First-principles data

V₃Mo₂ (space group Fmmm, orthorhombic) / r²SCAN / mean density of states in a window of roughly ±0.4 eV centred on EF 1.043 states/eV per atom / ω_max(Γ) of the simulation cell 294.5 1/cm
CaRuSi2 (space group P4/mmm) / HSE12+SOC / computed VBM–CBM gap 0.00 eV